RPBE on r2SCAN geometries gives Ag on Nb's site in amorphous Ni60Nb40 (mean over sites) (remark: not checked against measurements; a learned potential made the glass; only 2 sites gave a value) a substitution energy (against bulk Ag and bulk Nb) of 0.86 eV. r2SCAN+rVV10 on rescaled rev-vdW-DF2 geometries predicts that the Sc_Pt defect 2.3 Å below the Pt(111) surface (remark: the same calculation in rev-vdW-DF2 missed its lab check on pure metals) has a substitution energy (Sc taken from solid Sc, Pt returned to solid Pt) of -4.96 eV and a segregation energy (from the like site 4.6 Å deep, negative if this site is favored) of -0.41 eV.